| formula | space group | system | functional | remark | result | observed |
|---|---|---|---|---|---|---|
| monoclinic ZrGe₃O₈ | #3 | - | GGA-PBEsol | - | formation energy -2.12 eV per atom | - |
| orthorhombic Sr₂CdO₃ | #71 | - | OFR2 | doubtful | hole mass (harmonic mean over directions) 1.166 m_e | - |
| niggliite (PtSn) | - | Zr atom occupying a Sn lattice site, 1 in every 16 substituted | r2SCAN meta-GGA | - | density of states within about 0.4 eV of the Fermi level 0.343 states/eV per atom | - |
| MgZrO3 | R3c | - | SevenNet-0+D3(BJ) (machine-learned potential) | - | formation energy -3.16 eV per atom | - |
| orthorhombic copper indium disulfide (CuInS₂) | #62 | (100) facet, slab thickness = 19.2 Å | HSE06 hybrid DFT | - | electron affinity 4.82 eV | CuInS2 (chalcopyrite, I-42d): electron affinity = 4.04 eV |
| monoclinic LiAgSb₂O₄ | #6 | - | SOGGA | - | mean electronic relative permittivity 5.743; long-wavelength refractive index (mean over directions) 2.396 | - |
| tetragonal Ta₂WMn | #123 | (110) facet, slab thickness = 11.0 Å | r2SCAN meta-GGA | doubtful: a missing or small moment may come from starting with too little spin, or none | density of states within about 0.2 eV of the Fermi level 0.789 states/eV per atom | - |
| triclinic AgCu₃In | #2 | (001) facet, slab thickness = 18.2 Å | GGA-PBEsol | - | work function 4.40 eV | - |
| tetragonal Sc₂As | #129 | - | MS-B86bl | - | volume 20.3 Å³ per atom | - |
| Pt2Al | - | (100) film, about 11 Å thick, with Ir for the outermost Pt | HSE06 hybrid DFT | - | theoretical band gap 0.00 eV | - |
| rhombohedral Y₂Ir₃Zn | #166 | Rh atom occupying an Ir lattice site, 1 in every 12 substituted | PET-OMat-S (machine-learned potential) | - | substitution energy -0.01 eV | - |
| tetragonal RhPt₃ | #139 | - | r2SCAN meta-GGA | - | volume 14.9 Å³ per atom | - |
| monoclinic SbAsTe₃ | #12 | Si atom occupying a Sb lattice site, 1 in every 6 substituted | r2SCAN+rVV10 | - | substitution energy 0.73 eV | - |
| orthorhombic CaAuIn₂ | #63 | Sr atom occupying a Ca lattice site, 1 in every 8 substituted | r2SCAN meta-GGA | - | lattice constant a 4.612 Å; lattice constant b 10.90 Å; lattice constant c 7.599 Å; mean distance from the doped site to its 13 nearest neighbours 3.441 Å; change in volume per atom 0.981 % | - |
| CaLaZn | I4mm | (100) surface, 7.2 Å film | GGA-PBEsol | - | surface energy 0.90 J/m² | - |
| rhombohedral Na₂CdSnCl₆ | #146 | - | r2SCAN meta-GGA | - | lattice constant a 6.955 Å; lattice constant c 18.79 Å | - |
| Mo₂SeS₃ | - | 2D slab | r2SCAN meta-GGA | doubtful | electron affinity 4.50 eV | - |
| orthorhombic Cd₂ZnSeTe₂ | #36 | - | r2SCAN+SOC | - | hole mass (harmonic mean over directions) 0.216 m_e | - |
| tetragonal Ca₂Cu₄Zn₃Al | #115 | neutral Cu-on-Zn antisite (4-fold site), supercell size: 30 atoms, reference: pure elements | vdW-DF-C09 | doubtful: it includes the strain energy of another functional's geometry | formation energy 0.51 eV | - |
| tetragonal ScZrSi | #129 | neutral Sc-on-Zr antisite, cell size N_atoms = 24 | r2SCAN meta-GGA | - | density of states within about 0.4 eV of the Fermi level 0.684 states/eV per atom | - |
| orthorhombic RhIn₃ | #62 | - | optPBE-vdW | - | density of states within about 0.4 eV of the Fermi level 0.459 states/eV per atom | - |
| Pd3Au3Ag3InSn5 | R3 | - | HISS | doubtful: the cell and its end members may not have kept one structure | energy of mixing from PdAuAgSn2 and PdAuAgIn2 in the P3m1 structure -11.45 meV/atom | - |
| ZrRuIn | - | (010)-cut slab, t_film ≈ 12 Å, surface ∥ parent {001}_tet | HSE06 hybrid DFT | - | theoretical band gap 0.00 eV | - |
| rhombohedral HgZn₄Se₂Te₃ | #160 | - | r2SCAN+SOC | doubtful: it includes the strain energy of another functional's geometry | formation energy -0.54 eV per atom | - |